PET-MAD-S 1.6 (machine-learned potential) gives Ga3Al3P4Bi2 in Pmm2 a min. optical phonon freq. at Γ (imag. as negative) of 41.44 cm⁻¹, a mean phonon thermal conductivity κph at a temperature of 300 K of 11.53 W/mK and an average lattice thermal conductivity of the isotopically pure crystal at 300 K of 11.62 W/mK.